First-principles data

Q: What does r2SCAN+rVV10 give for Ba$_2$PdCuSb$_2$ [No. 187]?
A: The wavelength (dip in reflectance) is 440 nm and the reflectance (dip in reflectance) is 25 %.

Q: What does r2SCAN+U give for Ag$_2$NiTeO$_6$ [No. 2]?
A: The shear modulus is 43.9 GPa, the Young's modulus is 116 GPa, the Poisson ratio is 0.32, the density is 6.92 g/cm³, the hydrostatic bulk modulus is 85.9 GPa and the universal anisotropy index is 1.8.

Q: What does r2SCAN give for Ba$_2$Ga$_3$Si$_2$ [No. 12]?
A: The colour CIELAB (L*) is 76, the colour CIELAB (a*) is 0.00, the colour CIELAB (b*) is -4 and the colour CIELAB (C*) is 4.

Q: What does r2SCAN give for Pr$_7$Ni$_3$ [No. 186]?
A: The permittivity at 633 nm (ε1) is -4.6 and the permittivity at 633 nm (ε2) is 23.

Task: estimate the r2SCAN result for HfZr$_2$Pd$_5$ [No. 55].
Answer: mean Bader charge (Hf) 1.76 e, mean Bader charge (Zr) 1.71 e and mean Bader charge (Pd) -1.03 e

Task: estimate the r2SCAN+rVV10 result for CuZn$_2$SnSe$_4$ [No. 121].
Answer: interband ε2 (0.5 eV) 0.00, interband ε2 (0.75 eV) 0.07, interband ε2 (1 eV) 3.0, interband ε2 (1.25 eV) 3.6, interband ε2 (1.5 eV) 3.3 and interband ε2 (2 eV) 4.6

Q: What does r2SCAN give for AgAlSnS$_4$ [No. 82]?
A: The hole mass (in the ab plane) is 2.4 m_e and the hole mass (along c) is 3.0 m_e.

Task: estimate the r2SCAN+rVV10 result for Ca$_4$SiI$_4$ [No. 12].
Answer: mean Bader basin volume (Ca) 15.3 Å³, mean Bader basin volume (Si) 47.0 Å³ and mean Bader basin volume (I) 50.7 Å³

Task: estimate the r2SCAN result for Ca$_3$Mg$_2$Ga$_4$ [No. 12].
Answer: reflectance (450 nm) 56 %, reflectance (550 nm) 58 %, reflectance (633 nm) 57 % and reflectance (650 nm) 56 %

Task: estimate the r2SCAN result for RbIrF$_5$ [No. 15].
Answer: electrons per atom (filled shells, Rb 4p) 6.0, band centre from the valence band top (filled shells, Rb 4p) -8.91 eV, electrons per atom (filled shells, Ir 5d) 6.4, band centre from the valence band top (filled shells, Ir 5d) -3.26 eV, electrons per atom (filled shells, F 2p) 5.6 and band centre from the valence band top (filled shells, F 2p) -4.51 eV

Task: estimate the r2SCAN result for Sr$_3$Zn$_7$Ga$_4$ [No. 12].
Answer: interband ε2 (3 eV) 12 and interband ε2 (5 eV) 4.6

Q: What does r2SCAN + spin-orbit coupling give for C$_8$H$_6$CrO$_3$ [No. 14]?
A: The valence spin splitting is 0.00 meV, the valence spin splitting coefficient α is 0.00 eV Å, the conduction spin splitting is 0.00 meV and the conduction spin splitting coefficient α is 0.00 eV Å.

Task: estimate the r2SCAN result for LaAl$_2$Ge$_2$ [No. 164].
Answer: energy of formation -0.6 eV per atom

Q: What does r2SCAN give for BaAu$_6$Ge$_2$ [No. 123]?
A: The plasma frequency is 4.93 eV, the rms Fermi velocity is 7.94 ×10⁵ m/s, the resistivity times mean free path is 16.7 ×10⁻¹⁶ Ω m², the lowest plasma frequency is 4.89 eV, the highest plasma frequency is 5.00 eV and the resistivity times mean free path along best axis is 16.3 ×10⁻¹⁶ Ω m².

Q: What does r2SCAN give for La$_2$RuAg [No. 123]?
A: The absorption of a small sphere in water (400 to 700 nm) is 14 μm²/μm³ and the absorption of a small sphere in water (700 to 1350 nm) is 5.6 μm²/μm³.

Q: What does r2SCAN give for LaIr$_6$Ge$_3$Si [No. 187]?
A: The states at Fermi level with spin-orbit coupling is 0.35 per eV per atom.

Q: What does r2SCAN shifted to the HSE06 gap give for TlPb$_2$Ta$_3$O$_{10}$ [No. 123]?
A: The onset of direct absorption at 1 per μm is 4.69 eV, the calculated onset above band gap is 1.61 eV, the onset of direct absorption at 10 per μm is 4.99 eV, the direct absorption at 589 nm is 0.00 per μm and the efficiency of an ideal solar cell 0.5 μm thick by direct absorption is 0.0 %.

Task: estimate the r2SCAN result for CsCl-type LaCd [Pm-3m].
Answer: plasma frequency 4.24 eV, rms Fermi velocity 4.61 ×10⁵ m/s, resistivity times mean free path 14.0 ×10⁻¹⁶ Ω m² and spin polarisation of current -19 %

Task: estimate the r2SCAN result for V4SnC2Sb [P-6m2].
Answer: quadrupole coupling size (Sb) 337 MHz and highest NQR line (Sb) 101 MHz

Q: What does r2SCAN shifted to the HSE06 gap give for ZnAu$_2$F$_{12}$ [No. 15]?
A: The refractive index at long wavelengths is 1.82, the electronic permittivity is 3.33, the refractive index at 589 nm is 1.88, the birefringence at long wavelengths is 0.020, the birefringence at 589 nm is 0.021 and the Abbe number is 21.

Q: What does r2SCAN give for La2Ni3AgGa4 [P-4m2]?
A: The mean Bader basin volume (La) is 21.6 Å³, the mean Bader basin volume (Ni) is 16.8 Å³, the mean Bader basin volume (Ag) is 20.1 Å³ and the mean Bader basin volume (Ga) is 17.2 Å³.

Q: What does r2SCAN+rVV10 give for BaGdCl$_5$ [No. 15]?
A: The Curie Weiss temperature is 1.3 K.

Q: What does r2SCAN give for CoRh$_5$Zn$_4$ [No. 123] (remark: metallic, and in good metals electrons carry most of the heat)?
A: The bulk over shear modulus is 2.37, the longitudinal sound speed is 5.47 km/s, the transverse sound speed is 2.84 km/s, the mean sound speed is 3.18 km/s, the Debye temperature is 400 K and the minimum lattice thermal conductivity is 1.1 W/(m K).

Q: What does r2SCAN give for NaSr$_2$RuO$_6$ [No. 14]?
A: The volume is 13 Å³ per atom.

Q: What does r2SCAN+rVV10 give for AuNb$_2$Se$_4$ [No. 156]?
A: The energy of formation is -0.7 eV per atom.

Q: What does r2SCAN give for YZrTaN$_3$ [No. 11]?
A: The mean interband ε2 from 800 to 2500 nm is 18.

Q: What does r2SCAN give for Ti$_2$TaNb [No. 63]?
A: The elastic constant (C11) is 192 GPa, the elastic constant (C12) is 110 GPa, the elastic constant (C13) is 108 GPa, the elastic constant (C22) is 204 GPa, the elastic constant (C23) is 140 GPa and the elastic constant (C33) is 201 GPa.

Task: estimate the r2SCAN result for Ca$_3$Pa$_2$MgP$_6$ [No. 12].
Answer: electrons per atom (filled shells, Pa 6d) 3.0, electrons per atom (filled shells, Pa 5f) 1.6, band centre from the valence band top (filled shells, Pa 5f) -0.62 eV, electrons per atom (filled shells, P 3p) 4.2 and band centre from the valence band top (filled shells, P 3p) -1.27 eV

Task: estimate the r2SCAN result for Zr$_3$MnRu$_2$ [No. 123].
Answer: states at the Fermi level per eV per atom of its element (Zr 4d) 0.37, states at the Fermi level per eV per atom of its element (Mn 3d) 0.68 and states at the Fermi level per eV per atom of its element (Ru 4d) 0.30

Task: estimate the r2SCAN result for Y$_2$CoCuGe$_4$ [No. 38].
Answer: electrons per atom (filled shells, Ge 4s) 1.4, band centre from the Fermi level (filled shells, Ge 4s) -9.13 eV, electrons per atom (filled shells, Ge 4p) 3.0 and band centre from the Fermi level (filled shells, Ge 4p) -3.55 eV

Q: What does r2SCAN give for Hf$_7$SiO$_{16}$ [No. 1]?
A: The electron density of states mass is 6.9 m_e, the effective density of conduction states at 300 K is 4.5e+20 per cm³, the distance to the next conduction band is 0.04 eV, the hole mass is 7.5 m_e, the hole density of states mass is 7.4 m_e and the effective density of valence states at 300 K is 5.1e+20 per cm³.

Q: What does r2SCAN give for Ta$_5$RhPt$_4$ [No. 123]?
A: The mean Bader basin volume (Ta) is 13.5 Å³, the mean Bader basin volume (Rh) is 17.0 Å³ and the mean Bader basin volume (Pt) is 18.9 Å³.